rock-salt magnesium oxide, silver on the magnesium site, q = -1
functional: HSE06
on-site force constant of Ag (in any direction): 8.9 eV/Å²

4H-SiC [P63mc], Ag on Si's site, 4H polytype, hexagonal (h) Si site, neutral, 3 unpaired electrons
functional: PBEsol
remark: from a small supercell, whose images affect the defect strongly
on-site force constant of Ag (softest direction): 11.7 eV/Å²
on-site force constant of Ag (intermediate direction): 12.0 eV/Å²
on-site force constant of Ag (stiffest direction): 12.0 eV/Å²

w-aluminum nitride, silver on the aluminum site, q = -2
functional: HSE06
remark: from a small supercell, whose images affect the defect strongly
on-site force constant of Ag (softest direction): 7.1 eV/Å²
on-site force constant of Ag (intermediate direction): 7.1 eV/Å²
on-site force constant of Ag (stiffest direction): 8.6 eV/Å²